Calculated properties

When neutral V_Ge in Ge2LaMn2 (I4/mmm, no. 139) (relative to the pure elements, supercell of 25 atoms) is calculated with PET-OMat-S (machine-learned potential), the defect formation energy is 2.90 eV.

We ran SevenNet-l3i5+D3(BJ) (machine-learned potential) on neutral Ga_Sb in AsGaInSb (R3m, no. 160) (relative to the pure elements, supercell of 28 atoms) and found that its defect formation energy is 0.68 eV.

We ran SevenNet-0 (machine-learned potential) on neutral V_N (next to 3 Ge and 1 Si) in Ge3N8Si3 (R-3m, no. 166) (relative to the pure elements, supercell of 28 atoms) and found that its defect formation energy is 2.63 eV.

We ran SevenNet-0 (machine-learned potential) on a neutral Hf vacancy (site 1 of 2) in Hf2Si3C5 (P3m1) (30-atom cell, from the pure elements) and found that its defect formation energy is 8.06 eV.

When neutral Cd_i in CdMg2O4Zn (Pm, no. 6) (relative to the pure elements, supercell of 32 atoms) is calculated with DFT-PBEsol, the defect formation energy is 2.98 eV.

We ran DFT (r2SCAN) on a neutral S vacancy in Cd3SSeTe (P3m1) (24-atom cell, from the pure elements) and found that its defect formation energy is 3.08 eV.

We ran rev-vdW-DF2 on a neutral Re-on-Mo antisite (site 1 of 3) in Mo3ReS7Te (P3m1) (36-atom cell, from the pure elements) (remark: doubtful: it includes the strain energy of another functional's geometry) and found that its defect formation energy is 1.77 eV.

We ran DFT (r2SCAN) on neutral Ti_i in PtSi4Ti3 (Pm, no. 6) (relative to the pure elements, supercell of 32 atoms) (remark: doubtful: it includes the strain energy of another functional's geometry) and found that its defect formation energy is 1.39 eV.